[r2SCAN+rVV10] (0001) surface of cobalt with all fcc hollow sites occupied by hydrogen atoms, reaction Mo(CO)6 → Mo(CO)5* + CO*, slab cell with a surface area of 0.84 nm²: d_TS(Mo–C) of the bond cleaved in the reaction = 2.22 Å, lower bound on ν_imag of the transition state = 114 1/cm, ZPE contribution to the energy of the transition state measured from the separated reactants = 0.02 eV
[r2SCAN+rVV10] bare Cu(111), reaction Mo(PhEt)2 → Mo(PhEt)* + PhEt* (Mo(PhEt)2 = bis(ethylbenzene)molybdenum), 1.48 nm² cell (remark: the saddle covers only part of the step): Mo-C interatomic distance at the TS geometry (min. of 6 bonds broken in the reaction) = 2.24 Å, longest molybdenum–carbon distance in the transition state among the 6 such bonds broken in the reaction = 3.05 Å, lower bound on ν_imag of the transition state = 106 1/cm, ZPE contribution to the energy of the transition state measured from the separated reactants = -0.10 eV